First-principles data

- MgS (F-43m): r2SCAN longitudinal speed of sound in a polycrystal 6.578 km/s, transverse speed of sound in a polycrystal 3.222 km/s, elastic Debye temperature 381.1 K
- SnSc$_3$ (Pm$\bar{3}$m): PET-MAD-S 1.6 (machine-learned potential) longitudinal speed of sound in a polycrystal 4.832 km/s, transverse speed of sound in a polycrystal 2.603 km/s, elastic Debye temperature 305.0 K
- RuVTe$_3$ (R$\bar{3}$): r2SCAN longitudinal speed of sound in a polycrystal 3.521 km/s, transverse speed of sound in a polycrystal 1.879 km/s, elastic Debye temperature 217.4 K
- Al$_3$Cu$_3$Ni$_3$Nb$_2$Ti (Imm2): PBEsol longitudinal speed of sound in a polycrystal 6.008 km/s, transverse speed of sound in a polycrystal 2.910 km/s, elastic Debye temperature 412.4 K
- AlNiRuMn (F$\bar{4}$3m): MACE-MPA-0 (machine-learned potential) longitudinal speed of sound in a polycrystal 6.026 km/s, transverse speed of sound in a polycrystal 3.074 km/s, elastic Debye temperature 436.2 K
- Al$_5$Fe$_6$Mn (Cmmm): PBEsol longitudinal speed of sound in a polycrystal 7.420 km/s, transverse speed of sound in a polycrystal 4.302 km/s, elastic Debye temperature 633.7 K
- NiPd$_3$ (I4/mmm): PBEsol longitudinal speed of sound in a polycrystal 5.070 km/s, transverse speed of sound in a polycrystal 2.431 km/s, elastic Debye temperature 340.4 K
- Ti5MnPt6 (Immm): PBEsol longitudinal speed of sound in a polycrystal 4.968 km/s, transverse speed of sound in a polycrystal 2.676 km/s, elastic Debye temperature 363.0 K
- Ga$_3$AlIn$_3$P$_2$As$_5$ (Cm): MACE-MPA-0 (machine-learned potential) longitudinal speed of sound in a polycrystal 4.589 km/s, transverse speed of sound in a polycrystal 2.428 km/s, elastic Debye temperature 275.4 K
- RhLiNa$_2$H$_6$ (Fm$\bar{3}$m): HSE06 longitudinal speed of sound in a polycrystal 5.520 km/s, transverse speed of sound in a polycrystal 3.424 km/s, elastic Debye temperature 533.3 K
- MoFe4 (P-1): r2SCAN (remark: doubtful) longitudinal speed of sound in a polycrystal 6.072 km/s, transverse speed of sound in a polycrystal 3.227 km/s, elastic Debye temperature 464.4 K
- CoNi3 (R-3m): PBEsol longitudinal speed of sound in a polycrystal 6.424 km/s, transverse speed of sound in a polycrystal 3.506 km/s, elastic Debye temperature 533.6 K
- Zn$_6$Ru (Fm$\bar{3}$m): PET-OMat-S (machine-learned potential) longitudinal speed of sound in a polycrystal 4.782 km/s, transverse speed of sound in a polycrystal 2.605 km/s, elastic Debye temperature 347.3 K
- GaAl$_4$B$_5$P$_8$As$_2$ (Cm): MACE-MPA-0 (machine-learned potential) longitudinal speed of sound in a polycrystal 6.668 km/s, transverse speed of sound in a polycrystal 3.404 km/s, elastic Debye temperature 446.6 K
- half-Heusler CdNaAs: r2SCAN longitudinal speed of sound in a polycrystal 4.032 km/s, transverse speed of sound in a polycrystal 2.314 km/s, elastic Debye temperature 267.5 K
- Nb$_2$RbCsN$_4$ (F$\bar{4}$3m): r2SCAN longitudinal speed of sound in a polycrystal 5.744 km/s, transverse speed of sound in a polycrystal 2.657 km/s, elastic Debye temperature 318.8 K
- AlInBP$_3$ (Pmn2$_1$): PBEsol longitudinal speed of sound in a polycrystal 6.610 km/s, transverse speed of sound in a polycrystal 3.771 km/s, elastic Debye temperature 472.5 K
- BaY2O4 (Fd-3m): WC longitudinal speed of sound in a polycrystal 5.463 km/s, transverse speed of sound in a polycrystal 2.474 km/s, elastic Debye temperature 320.4 K
- CuNiTe (F$\bar{4}$3m): MACE-MPA-0 (machine-learned potential) longitudinal speed of sound in a polycrystal 3.648 km/s, transverse speed of sound in a polycrystal 1.573 km/s, elastic Debye temperature 206.9 K
- Be$_3$MnSe$_4$ (P$\bar{4}$3m): PBEsol (remark: not the ground state) longitudinal speed of sound in a polycrystal 5.121 km/s, transverse speed of sound in a polycrystal 2.732 km/s, elastic Debye temperature 342.6 K, hole mass (harmonic mean over directions) 0.696 m_e
- Ca3SbBr3 (Pm-3m): SevenNet-0 (machine-learned potential) longitudinal speed of sound in a polycrystal 3.918 km/s, transverse speed of sound in a polycrystal 2.018 km/s, elastic Debye temperature 209.3 K
- BiSn$_4$Ga$_2$As (I$\bar{4}$): PBEsol longitudinal speed of sound in a polycrystal 3.463 km/s, transverse speed of sound in a polycrystal 1.854 km/s, elastic Debye temperature 196.0 K
- BaRu2O8 (C2/m): PBEsol longitudinal speed of sound in a polycrystal 3.055 km/s, transverse speed of sound in a polycrystal 1.523 km/s, elastic Debye temperature 201.1 K
- rock-salt scandium nitride (Fm$\bar{3}$m): PET-OMat-S (machine-learned potential) longitudinal speed of sound in a polycrystal 9.698 km/s, transverse speed of sound in a polycrystal 5.993 km/s, elastic Debye temperature 871.1 K; vs measured: Debye temperature = 721 K
- Ni$_2$SnSe$_2$S (C2/m): r2SCAN longitudinal speed of sound in a polycrystal 4.005 km/s, transverse speed of sound in a polycrystal 2.134 km/s, elastic Debye temperature 268.7 K
- OsRb$_2$F$_6$ (Fm$\bar{3}$m): SevenNet-l3i5 (machine-learned potential) longitudinal speed of sound in a polycrystal 2.260 km/s, transverse speed of sound in a polycrystal 1.236 km/s, elastic Debye temperature 154.7 K
- Ga$_2$HgZn$_3$V$_2$ (Fmmm): PBEsol longitudinal speed of sound in a polycrystal 4.994 km/s, transverse speed of sound in a polycrystal 2.804 km/s, elastic Debye temperature 381.1 K
- Co2Ni3Al2 (C2/m): PBEsol longitudinal speed of sound in a polycrystal 6.293 km/s, transverse speed of sound in a polycrystal 3.207 km/s, elastic Debye temperature 479.5 K
- NaBa2O6At (Fm-3m): PET-MAD-S 1.6+D3(BJ) (machine-learned potential) longitudinal speed of sound in a polycrystal 4.925 km/s, transverse speed of sound in a polycrystal 2.924 km/s, elastic Debye temperature 390.3 K
- InK$_2$CsF$_4$ (Cm): PBEsol longitudinal speed of sound in a polycrystal 2.677 km/s, transverse speed of sound in a polycrystal 1.294 km/s, elastic Debye temperature 153.9 K
- Pd$_3$ScYMg (I4/mmm): PBEsol longitudinal speed of sound in a polycrystal 4.537 km/s, transverse speed of sound in a polycrystal 2.132 km/s, elastic Debye temperature 272.5 K
- PdNiSr$_6$Ca$_2$ (Amm2): HSE06 longitudinal speed of sound in a polycrystal 3.258 km/s, transverse speed of sound in a polycrystal 1.941 km/s, elastic Debye temperature 181.9 K